When AlSb (F-43m) is calculated with evGW0@r²SCAN, the calculated VBM–CBM gap is 2.0 eV. In the lab, AlSb (F-43m) shows a band gap of 1.58 eV (sphalerite, 300 K, indirect). When Al3BP3As (Pmm2, no. 25) (+1.5% biaxial strain parallel to (001)) is calculated with r²SCAN, the calculated VBM–CBM gap is 1.1 eV.